Simulation summary

Compound	Symmetry	System	Functional	Remark	Result
LaCoB2	#9	-	MACE-MPA-0 (machine-learned potential)	-	cell volume per atom 15 Å^3/atom
Ba2TiNbO6	Fm-3m	neutral Ba vacancy, 40-atom cell, from the pure elements	DFT-LDA	doubtful: it includes the strain energy of another functional's geometry	defect formation enthalpy ΔH_f 5.4 eV
Fe5Pt4Pd	#10	-	HSE	-	theoretical band gap 0.0 eV
Ag2Ga2SSe3	C2	-	r²SCAN	-	enthalpy of formation -0.6 eV/atom
MgBiS2Br	#12	(100) surface plane, slab thickness = 18.9 Å	HISS	-	ionisation energy 6.1 eV
ScSbSe3	#160	atomically thin sheet, 1-layer slab	r²SCAN+rVV10	-	theoretical lowest direct bandgap 1.601 eV
Y5AuSe4	#87	(100) surface plane, slab thickness = 18.1 Å	GGA-PBEsol	-	work function Φ 2.9 eV
SrAgCu2Sb2	P-3m1	-	r²SCAN	-	lattice parameter a 4.415 Å; cell parameter along the c axis 7.872 Å
α-magnesium sesquicarbide	-	(001) surface plane, slab thickness = 5.6 Å	GGA-PBEsol	-	electron affinity 2.7 eV
ZrRuI6	#157	neutral point defect Ru_{i}, cell size N_atoms = 24	r²SCAN50	-	theoretical max. energy gap near E_F 4.043 eV; theoretical energy gap between occupied and unoccupied states 4.043 eV
Y3PtIn5	P31m	Ge substituting for In (9-fold site), 1 in 15	HSE12s	-	electronic density of states near the Fermi level (within about 0.4 eV) 0.274 states/eV per atom
Mg6RhPt	#12	neutral point defect Mg_{Rh}, cell size N_atoms = 32	WC	-	electronic density of states near the Fermi level (within about 0.4 eV) 0.351 states/eV per atom